Calculated properties

magnesium zirconium oxide (Mg6ZrO8) [Fm-3m] was studied in vdW-DF2, where its lowest optical phonon frequency at Γ (imaginary shown as negative) equals 131.6 cm⁻¹.